HSE06 run on CdHg₂SSe₂ (space group Cmc2₁, no. 36), (100) face, 6.4-Å-thick slab finished: electron affinity = 4.08 eV